DFT results

B$_{4}$Nb$_{3}$V in Cm was studied in AM05 (remark: doubtful: it includes the strain energy of another functional's geometry), where its energy relative to the composition-weighted average of NbB and VB in their Cmcm forms equals 43.33 meV atom⁻¹.